formula  space group  system  method  result
NbW3Co2Ni2Ge4  Pm  -  SevenNet-0 (machine-learned potential)  incompressibility 211 GPa
SnW2MoS8  Pmm2  As substituting for S (next to 1 Mo and 2 W), 1 in 16  rVV10  DOS within ~0.4 eV of EF 0.345 states/eV per atom
Sn2PdAu3In3  No. 156  -  GGA-PBEsol  DOS within ~0.4 eV of EF 0.350 states/eV per atom
ZnPdSrGe2  No. 119  neutral He interstitial (He_i), 25-atom supercell  r²SCAN  DOS within ~0.4 eV of EF 0.310 states/eV per atom